First-principles data

At the r2SCAN meta-GGA level, a free-standing 2D crystal of Ga2TeSe (uniaxially strained in-plane by +2%, normal to a shortest lattice vector) (remark: doubtful) shows an ionization energy of 5.78 eV.

At the DFT-LDA level, a free-standing 2D crystal of GeSnSe4 (biaxial strain ε∥ = +1.6%) shows an ionization energy of 6.19 eV.

According to rVV10, a free-standing 2D crystal of SnO2 has an ionization energy of 8.51 eV.

At the DFT-LDA level, a sheet of Bi5SbSeTe8 (+0.75% uniaxial strain along a shortest lattice vector) shows an ionization energy of 5.47 eV.

At the DFT (PBEsol) level, a sheet of SnS2 (+1.5% biaxial strain in its plane) shows an ionization energy of 6.92 eV.

At the DFT (PBEsol) level, a sheet of CdCl2 shows an ionization energy of 7.92 eV.

At the HSE06 hybrid DFT level, a free-standing 2D crystal of GaAsSe2Te (remark: doubtful) shows an ionization energy of 5.76 eV.

According to MS2, a sheet of HfSnS2Se2 (-1% uniaxial strain in its plane, at right angles to a shortest lattice vector) (remark: doubtful) has an ionization energy of 6.27 eV.

According to HSE06 hybrid DFT, a free-standing 2D crystal of SnGeBi4Te8 (ε = +2% along the shortest lattice translation, zero transverse strain) has an ionization energy of 5.26 eV.

At the BLYP level, a free-standing 2D crystal of PbPtSe4 shows an ionization energy of 5.13 eV.

At the r2SCAN meta-GGA level, a sheet of PtSSe (remark: doubtful) shows an ionization energy of 6.62 eV.

According to r2SCAN meta-GGA, a free-standing 2D crystal of Ga6Se5S (remark: doubtful) has an ionization energy of 6.13 eV.

According to r2SCAN meta-GGA, a free-standing 2D crystal of SnGeS2Se2 has an ionization energy of 6.15 eV.

At the revPBE level, a sheet of WMoS4 (+3.2% uniaxial strain along a shortest lattice vector, other dimensions held) shows an ionization energy of 5.64 eV.

At the r2SCAN meta-GGA level, a free-standing 2D crystal of Sn2PNCl2 (remark: doubtful) shows an ionization energy of 5.97 eV.

According to DFT-LDA, a free-standing 2D crystal of HfZrS4 has an ionization energy of 6.73 eV.